First-principles data

formula; space group; system; theory; calculated energy gap [eV]
TiVMoRu; F-43m, cubic; on the lattice of TiVMoCo; M06-SX; 0.00